Computed values

formula, space group, method, result
TlLuS₂, R3̄m, G0W0 with spin-orbit coupling, calculated VBM–CBM gap 1.94 eV
NaBeP, P6₃/mmc, DD-RSH-CAM, calculated minimum direct energy gap less the fundamental gap with the dielectric-dependent range-separated hybrid DD-RSH-CAM 0.31 eV
PbYCl5, C2/c, r2SCAN+rVV10, ρ_calc 3.59 g/cm³; energy relative to competing phases 90 meV atom⁻¹; atomisation energy per atom 4.08 eV per atom
Li2Sr2Nb3O10, I4/mmm, r²SCAN, volume 12.2 Å³/atom